Computed values

According to r²SCAN+rVV10, Mo-site Ta in free-standing 2H-MoS2 single layer (remark: a lower bound, as the guest's own compounds aren't counted; not checked against measurements) has a formation energy when neutral (Mo-rich, with Ta from bcc Ta) of -0.35 eV and a formation energy when neutral (S-rich, with Ta from bcc Ta) of -3.13 eV. According to B3LYP-D4/C-PCM, the second transition state in the aqueous cleavage of the Si-O bond of Si(OSiH3)2(CH3)-OSiH3 (a cluster model of a low-k organosilicate) by OH⁻ with N(CH3)4⁺ (3 further explicit waters, etchant at 1 mol/L, its parts already together, associative path; at this point: Si-O breaks) has a Si-O distance (bond to the leaving group) of 2.332 Å and a magnitude of the imaginary frequency of 139 cm-1. At the HSE06 level, Cd on C's site in 3C-SiC in F-43m (with the pure elements as reservoirs) (remark: a lower state may be missing; not checked against measurements) shows a formation energy with Fermi level in mid gap of 8.92 eV, a most stable charge with Fermi level in mid gap of 2 e, a formation energy with Fermi level at valence band top (charge +2) of 6.70 eV and a formation energy with Fermi level at valence band top (charge +1) of 8.01 eV. According to rev-vdW-DF2, an ordered monolayer of the thiol C6H5F9S (R-SH → RS* + ½ H2, R = 1H,1H,2H,2H-perfluorohexyl) on bare (110)-oriented molybdenum surface (areal density 3.58 nm⁻², 1-molecule supercell) has a number of gauche bonds in the tails of 0 per cell, a mean number of bonds to the surface of 3 per molecule and a mean bond length from the molecule's S to the surface's Mo of 2.43 Å. According to DD-PBE0 on HSE06 geometries, Sn on Si's site next to interstitial F in α-quartz SiO2 in P3221 (charge 0, spin 1/2, about C1 symmetry, nucleus: Sn with 4 O at 1.90 to 2.07 Å and 1 F at 2.02 Å, part of the defect, 2.07 Å from the atom with the most spin) (remark: HSE06, which gave the structure, may spread the hole too far; the isotropic part lacks core polarization) has an isotropic ¹¹⁹Sn hyperfine coupling a of 209 MHz and an axial ¹¹⁹Sn hyperfine coupling b (A∥ = a + 2b) of 12.2 MHz. At the HSE06 level, interstitial Cl in B-Nb2O5 in C2/c (remark: a lower state may be missing; an unsure finite-size correction; the host's gap is unsure; this method missed its lab check) shows a transition level above valence band (+5/+1) of 1.47 eV and a transition level below conduction band (+5/+1) of 2.70 eV. According to PBE0-D3(BJ) on r²SCAN+rVV10 geometries, the reaction Si-N + H2O → Si-OH + H-N of one molecule with one Si-N bond in amorphous Si4O5N2 (at one 1.75 Å bond picked for a low transition state, with the attacked Si bonded to 2 O and 2 N, and the leaving N to 3 Si at angles of 115° and 129° to the bond) (remark: a learned potential made the glass) has a calculated gap of the cell at Γ (before the molecule comes) of 6.73 eV and a calculated gap of the cell at Γ (with the molecule beside it, before it reacts) of 6.54 eV. According to ωB97M-V//ωB97X-D3(BJ), the gas-phase dissociation CH2FCHF⁺ → C2H3F + F⁺ (parent molecule: 1,2-difluoroethyl radical) (remark: not checked against measurements) has a dissociation energy at 0 K of 11.00 eV. At the RPBE level, NH2 adsorbed on Ru(0001), with a full layer of H in fcc hollows (coverage 0.99 per nm², intact) (remark: not checked against measurements; at best metastable, as a reacted form is lower in r2SCAN+rVV10; a bond of the surface opens) shows an adsorption energy (negative if bound) of -1.54 eV. At the scalar-relativistic r²SCAN level, an isolated pair of neutral Si and Ar atoms (lowest electronic state found, positive if the Ar end is positive) shows a dipole moment (0.45 Å apart) of 1.03 D, a dipole moment (0.5 Å apart) of 1.08 D, a dipole moment (0.6 Å apart) of 1.43 D, a dipole moment (0.7 Å apart) of 1.88 D, a dipole moment (0.8 Å apart) of 2.00 D and a dipole moment (0.9 Å apart) of 4.70 D. According to r²SCAN+rVV10, the band of the Si-C stretch of CH3 bonded to Si (mixed with the wag of SiH2 bonded to C and Ge; one mode per cell) at the reacting site after the step SiH3CH3(g) → SiH2CH3* + H* (at the two atoms of one dimer (bare Si and bare Ge)) on bare Si(001)-2×1 (simulation cell of 2.4 nm²) (remark: the product may have lower forms) has a mean length of the stretching bonds of 1.868 Å, a Cartesian force constant between the bond's two atoms (along the bond) of 14.5 eV/Å² and a share of the named motion in the band of 66 %. According to HSE06-D3(BJ) on r²SCAN+rVV10 geometries, one N2 molecule on free-standing single-layer graphene with one O-substituted nanopore (six C atoms of one ring removed, 6 edge C → O) (remark: r2SCAN+rVV10 missed its lab check on the few such cases measured; partly strain, at r2SCAN+rVV10's lattice constant) has an energy relative to the free gas (at the transition state for passing through) of 0.144 eV and a barrier to pass through the sheet from its physisorption well of 0.278 eV.